- CaB3C3 in R3m, zirconium-on-calcium substitution, on 1 of 4 sublattice sites: r²SCAN (remark: doubtful) DOS within ~0.4 eV of E_F 0.232 states/eV per atom